According to WC, BaSr2LaIn4 (No. 139) (remark: doubtful: it includes the strain energy of another functional's geometry) has an energy of mixing from Sr3LaIn4 and Ba3LaIn4 in the P4/mmm structure of 1.448 meV/atom.